- Si-for-C substitution in the near-interface region of the SiO$_{2}$/4H-SiC(1$\bar{1}$00) stack, 1.0 Å into the 4H-SiC from interface 2, at a site bonded to 4 Si, Fermi level at the VBM of 4H-SiC, against Si and graphite: HISS (remark: one site in one model; not checked against measurements) formation energy (charge +1) 3.43 eV, formation energy (charge 0) 4.05 eV
- Pd(111) (clean surface), surface Pd atom (bonded to 9 Pd, and to Si of the adsorbate; level with the adsorbate-free surface's top heavy atom) beside the adsorbed product of the step SiH4 → SiH3* + H*, surface coverage 0.95 nm⁻²: PBEsol ΔSCF on r2SCAN+rVV10 geometries (remark: its lab check passed, but had no case like this; the product may have lower forms) core-level Pd 3d5/2 binding energy (from the Fermi level, calibrated to one measured line) 335.67 eV, core-level Pd 3d5/2 binding-energy shift (relative to the substrate's own line) 0.59 eV
- fluorinated α-Al$_{2}$O$_{3}$(0001) with 15.3 F/nm², ligand transfer F* + In(CH3)3 → CH3* + InF(CH3)2, which hands CH3 to a top Al atom (originally bonded to 3 O and 3 F), surface area of 1.37 nm² per cell: r2SCAN+rVV10 length of the new C-Al bond in the product 2.03 Å
- BN [F-43m], C on B's site, net spin 1 μB at charge 0 and 0 μB at charge -1: r²SCAN (remark: one charge is never the lowest (negative U); such values missed their lab check) emission width at 0 K (hole capture at charge -1) 0.75 eV
- bare (001) surface of monoclinic HfO$_{2}$, surface Hf atom (bonded to 6 O, and to Cl of the adsorbate; 1.0 Å below the adsorbate-free surface's top heavy atom) beside reacted TaCl5 (split into Cl4Ta (on Hf and O) and Cl (on Hf)), surface coverage 0.95 nm⁻²: HSE06 ΔSCF on r2SCAN+rVV10 geometries (remark: its lab check passed, but had no case like this; the surface is metastable, as it has a lower form; other products may be lower; less sure for a transition metal in a compound) core-level Hf 4f7/2 binding-energy shift (relative to the substrate's own line) 0.35 eV
- titanium(IV) carbide [Fm$\bar{3}$m], solute Sn atoms, chemical potentials bounded by the elemental phases or spontaneous vacancy formation, competing compounds not considered: r²SCAN (remark: this method missed its lab check) equilibrium activation energy of diffusion by C vacancies, from its most stable site (Ti-rich) 3.62 eV, equilibrium activation energy of diffusion by C vacancies, from its most stable site (C-rich) 6.02 eV
- unmodified rhodium (111), ordered monolayer of the alcohol C8H18O (R-OH → RO* + ½ H2, R = octyl), grafting density 5.36 molecules/nm², 1 per simulation cell: r2SCAN+rVV10 on rev-vdW-DF2 geometries (remark: not checked against measurements) reaction energy per molecule (from the uncoated surface and the gas, negative if favourable) -0.90 eV, work function of the uncoated surface 5.25 eV
- diamond cubic elemental silicon [Fd$\bar{3}$m], substitutional antimony atom complexed with a substitutional indium atom, lowest-energy configuration for each charge state: HSE06 change in formation energy at a hydrostatic volume change of -1.5% (charge 0) 210 meV, change in formation energy at a hydrostatic volume change of +1.5% (charge 0) -205 meV, change in formation energy at -2% biaxial strain in the (001) plane in the most favourable orientation (charge 0) 346 meV, change in formation energy at +2% biaxial strain in the (001) plane in the most favourable orientation (charge 0) -348 meV, change in formation energy at -1% strain under uniaxial stress along [110] in the most favourable orientation (charge 0) 75 meV, change in formation energy at +1% strain under uniaxial stress along [110] in the most favourable orientation (charge 0) -87 meV
- amorphous In-Ga-Zn oxide (In:Ga:Zn = 1:3:2), Zn atom (neighbours O at 1.93, 1.97, 2.04 and 2.16 Å; nearest metal Zn at 2.68 Å; 3.68 Å from the defect) at interstitial H (charge +1; as a hydroxyl; nearest metals Ga at 2.4 Å, In at 2.6 Å, Ga at 2.7 Å, Zn at 2.9 Å and Ga at 3.2 Å): r²SCAN (remark: such values missed their lab check; a learned potential made the glass; the sign means little, as η is near 1) quadrupole coupling C_Q of ⁶⁷Zn 21.8 MHz, field-gradient asymmetry η 0.95
- diffusion of the pair of substitutional P and a vacancy on Al sites along the (112)[1-10] symmetric tilt grain boundary in θ-CuAl2: GGA-PBEsol (remark: not checked against measurements) segregation energy from the same defect in bulk CuAl2 (negative if bound) -1.04 eV
- cleavage of the Si–O bond by H$_{3}$PO$_{4}$ in water for the Si(OH)$_{2}$F-OSiH$_{3}$ cluster model of SiO$_{2}$, no additional explicit H2O molecules, 1 mol/L etchant, associative route: r2SCAN-D4/SMD//B3LYP-D4 (remark: this method missed its lab check) Gibbs energy of the reactant complex relative to the separated reactants (25 °C) 8.6 kJ/mol, Gibbs energy of the first transition state relative to the separated reactants (Si-O forms, 25 °C) 36.4 kJ/mol, Gibbs energy of the first intermediate relative to the separated reactants (adduct, 25 °C) 30.0 kJ/mol, Gibbs energy of the second transition state relative to the separated reactants (H transfer, 25 °C) 52.2 kJ/mol, Gibbs energy of the second intermediate relative to the separated reactants (adduct, 25 °C) 53.0 kJ/mol, Gibbs energy of the third transition state relative to the separated reactants (Si-O breaks, 25 °C) 54.4 kJ/mol
- Ni substituting for one Si atom at a depth of 1.9 Å in Co/Si-terminated CoSi$_{2}$(110), structural relaxation displaces nickel from the site: rev-vdW-DF2 height of Ni above the clean surface's top atoms 0.03 Å, displacement of Ni from the lattice site 2.39 Å, distance from Ni to the nearest Si 2.32 Å, distance from Ni to the nearest Co 2.48 Å, Bader charge of Ni -0.27 e, largest displacement of a host atom 1.09 Å
- β-trisilicon tetranitride [P6$_{3}$/m], substitutional rhenium impurity at the silicon site, charge +2, spin 1/2, about Cs symmetry, nucleus: N with 2 Si at 1.79 Å and 1 Re at 1.87 Å, 1.87 Å from the atom with the most spin: DD-PBE0 on HSE06 geometries isotropic ¹⁴N hyperfine coupling a 4.76 MHz, axial ¹⁴N hyperfine coupling b (A∥ = a + 2b) 9.23 MHz, quadrupole coupling eQVzz/h of ¹⁴N -1.57 MHz, net spin on the atom (in its Voronoi cell) 0.165 electrons
- amorphous InGaZnO4 of low density (4.75 g/cm³), In atom (neighbours O at 2.09, 2.09, 2.25 and 2.34 Å; H at 1.74 Å; nearest metal Zn at 3.03 Å; 1.74 Å from the defect) at two interstitial H from a split H2 (charge 0; as one H on metal and a hydroxyl; the metals nearest to either H are In at 1.7 Å, Zn at 2.4 Å, Zn at 2.4 Å, In at 2.8 Å and Zn at 3.4 Å): HSE06 on r2SCAN geometries (remark: such values missed their lab check, which had only other elements; a learned potential made the glass; the structure isn't a minimum in HSE06) quadrupole coupling C_Q of ¹¹⁵In -384 MHz, field-gradient asymmetry η 0.69
- oxygen vacancy (V_O) in the vicinity of the β-Ga$_{2}$O$_{3}$($\bar{2}$01)/amorphous SiO$_{2}$ interface, site 6.1 Å inside β-Ga$_{2}$O$_{3}$, measured from interface 2, coordinated by 4 Ga: HISS (remark: one site in one model; shallow levels aren't counted) stable charge with the Fermi level at the VBM of β-Ga2O3 2 e, stable charge with the Fermi level at the CBM of β-Ga2O3 0.00 e
- interstitial Ge in amorphous Zr$_{2}$Al$_{2}$O$_{7}$, total cell charge +1, mean over cells of the lowest-energy site: r²SCAN (remark: this method missed its lab check; a learned potential made the glass; charge or spin leaves the guest in some cells) distance from Ge to its nearest atom 1.90 Å
- a-Y$_{2}$Si$_{2}$O$_{7}$, one triplet O2 molecule: r2SCAN on r2SCAN+rVV10 geometries (remark: not checked against measurements; a learned potential made the glass; the search can miss sites where the gas takes an electron or reacts) solution energy at the lowest site (from the free gas, negative if bound, median over 5 cells) 0.45 eV
- zinc-blende ZnSe [F-43m], Cl on Se's site next to interstitial H, charge 0, C2v symmetry, local vibrational mode: the 4th highest of 4: r²SCAN (remark: may lie within the host's longitudinal optical band) share of the mode's kinetic energy (on the defect's Cl) 0.49, share of the mode's kinetic energy (on a Zn 2.37 Å from the defect's Cl, the higher in share of 2 such) 0.06, share of the mode's kinetic energy (on a Zn 2.37 Å from the defect's Cl, the lower in share of 2 such) 0.05, share of the mode's kinetic energy (on a Zn 1.69 Å from the defect's H, the higher in share of 2 such) 0.02, share of the mode's kinetic energy (on a Zn 1.69 Å from the defect's H, the lower in share of 2 such) 0.02, angle of the motion from a ⟨110⟩ direction (for the defect's Cl) 0 degrees
- silicon carbodiimide nitride [Aea2], substitutional iridium impurity at the carbon site: DD-RSH-CAM (remark: the carriers may be the host's own; a charge may not be stable) highest stable charge 2 e, lowest stable charge -4 e
- the gas-phase dissociative ionization e⁻ + Se(NHMe)(NEtMe) → Se(NEtMe) + NHMe⁺ (rearranged) + 2 e⁻: PBE0-D3(BJ)//ωB97X-D3(BJ) (remark: not checked against measurements) thermochemical threshold energy at 0 K 8.01 eV
- 4H-carborundum, substitutional phosphorus impurity at the carbon site complexed with a substitutional magnesium impurity at the silicon site, on the quasi-cubic site of C and the quasi-cubic site of Si, net spin 2 μB at charge +1 and 1 μB at charge 0: DD-r2SCAN (remark: the spin is unsure) mass-weighted displacement ΔQ between the charge states (+1/0) 0.93 amu^½ Å, largest displacement of an atom between the charge states (+1/0) 0.07 Å
- amorphous gallium zinc oxide with an atomic Ga:Zn ratio of 2:1, Ga atom (bonded to 4 O; 3.14 Å from the defect) at an O vacancy holding two H (charge +2; as one H on metal and a hydroxyl; the missing O was bonded to 2 Ga and 1 Zn; nearest metals Zn at 1.7 Å, Ga at 1.8 Å, Ga at 3.1 Å, Ga at 3.3 Å and Ga at 3.3 Å): LAK on r2SCAN geometries (remark: such values missed their lab check; a learned potential made the glass; includes a lasting rearrangement of the glass) quadrupole coupling C_Q of ⁷¹Ga 14.2 MHz
- W-site Mg in amorphous W$_{64}$B$_{20}$N$_{16}$, sample mean, one value per site: RPBE on r2SCAN geometries (remark: not checked against measurements; a learned potential made the glass; some hops end in hardly any well; only 2 sites gave a value; sites were chosen for an easy hop of the host's atom) barrier to hop into a neighbouring W vacancy 0.22 eV, activation energy of the vacancy hop relative to W's own (barrier difference less binding) -1.07 eV
- the reaction Ru(hfac)2(CO)2(g) + 4 N2H4(g) → Ru(s) + 6 HCN(g) + 6 CO(g) + N2(g) + 12 HF(g), hfac: hexafluoroacetylacetonate: optB88-vdW//rev-vdW-DF2 (remark: this method missed its lab check, putting depositions too far uphill) electronic reaction energy 6.20 eV, reaction free energy with each gas at 1 bar (200 °C) -10.45 eV, reaction free energy with each gas at 1 bar (300 °C) -13.56 eV, reaction free energy with each gas at 1 bar (400 °C) -16.66 eV